crystal; symmetry; functional; optical-to-electrical conversion efficiency under 638 nm laser irradiation [%]; J–V curve fill factor at a laser wavelength of 638 nm [%]; I_sc per watt of incident laser power at 638 nm [mA/W]; open-circuit voltage (V_OC) at a laser wavelength of 638 nm [V]
CaGeTe₂; Pm; a photovoltaic cell's simulation (drift-diffusion, with HSE06's gap and AMSET on r²SCAN's bands); 33.42; 80; 514; 0.81
ZnBi₂O₅; Pbca; a photovoltaic cell's simulation (drift-diffusion, with HSE06's gap and AMSET on r²SCAN's bands); 19.7; 66; 341; 0.88